First-principles data

Calculations on monoclinic NbTlCl<sub>6</sub> (C2/c, No. 15) with r2SCAN+rVV10 shifted to the HSE06 gap yield a long-wavelength limit of the optical refractive index n<sub>∞</sub> of 2.20, an electronic contribution to the dielectric constant of 4.85, a real part of the complex refractive index at 589 nm of 2.36, a birefringence in the long-wavelength limit of 0.057, a birefringence at a wavelength of 589 nm of 0.086 and an Abbe number V<sub>d</sub> of 8.7. Calculations on trigonal Tm<sub>2</sub>GeAt<sub>2</sub> (P-3m1, No. 164) with r2SCAN+rVV10 (remark: 4f levels left out) yield a calculated lowest direct bandgap of 0.85 eV. Calculations on trigonal Sr<sub>2</sub>H<sub>2</sub>S (P-3m1, No. 164) with HSE06 yield a calculated lowest direct bandgap of 4.09 eV and a calculated E<sub>gap</sub> with SO coupling of 2.85 eV. With r²SCAN, we obtain for rhombohedral Pd<sub>3</sub>Ca<sub>4</sub> (R-3m, No. 166) a distance between the nearest calcium and palladium atoms of 2.99 Å. Calculations on tetragonal Pt<sub>2</sub>PdLa (P4/mmm, No. 123) with r²SCAN yield an orbital-resolved DOS at E<sub>F</sub> for La 5d (eV⁻¹ per La atom) of 0.26, an orbital-resolved DOS at E<sub>F</sub> for La 4f (eV⁻¹ per La atom) of 0.022, an orbital-resolved DOS at E<sub>F</sub> for Pd 4d (eV⁻¹ per Pd atom) of 0.090 and an orbital-resolved DOS at E<sub>F</sub> for Pt 5d (eV⁻¹ per Pt atom) of 0.24. Calculations on orthorhombic Hf<sub>3</sub>C<sub>2</sub> (Fddd, No. 70) with r²SCAN yield a maximum ρλ over the transport axes of 37.7 ×10⁻¹⁶ Ω m². Calculations on triclinic C<sub>12</sub>H<sub>16</sub>Br<sub>2</sub>CuN<sub>4</sub>O<sub>2</sub> (P-1, No. 2) with r2SCAN+rVV10 shifted to the HSE06 gap yield a long-wavelength limit of the optical refractive index n<sub>∞</sub> of 1.78, an electronic contribution to the dielectric constant of 3.18, a real part of the complex refractive index at 589 nm of 1.84, a birefringence in the long-wavelength limit of 0.222, a birefringence at a wavelength of 589 nm of 0.232 and a lowest photon energy with direct absorption coefficient α<sub>dir</sub> ≥ 1 μm⁻¹ of 2.78 eV. With r²SCAN, we obtain for ZnIn3 (Pnma) a principal EFG component V<sub>zz</sub> at the Zn site of 1.11 ×10²¹ V/m², an electric field gradient asymmetry η at the zinc nucleus of 0.11, a size of the Zn NMR quadrupolar coupling C<sub>Q</sub> of 3.27 MHz and a highest ν<sub>NQR</sub>(Zn) of 0.980 MHz. With r²SCAN, we obtain for monoclinic Rh<sub>3</sub>YP<sub>2</sub> (C2/m, No. 12) an electronic DOS at the Fermi energy of 0.28 per eV per atom. With r2SCAN+U+rVV10, we obtain for monoclinic Pb<sub>2</sub>Cu<sub>10</sub>O<sub>16</sub>Se<sub>4</sub>Cl<sub>7</sub> (Cm, No. 8) a magnetic moment per atom of 0.08 μB/atom. With r2SCAN+rVV10, we obtain for cubic BiGa (Fm-3m, No. 225) a DOS-weighted average of E − E<sub>F</sub> over occupied Bi 6p states of -2.97 eV. With r²SCAN, we obtain for orthorhombic Sn<sub>2</sub>Zn<sub>3</sub>Y<sub>3</sub> (Cmcm, No. 63) a mean Bader effective charge Q<sub>B</sub> of Y of 1.53 e, a mean Bader effective charge Q<sub>B</sub> of Zn of -0.74 e and a mean Bader effective charge Q<sub>B</sub> of Sn of -1.20 e.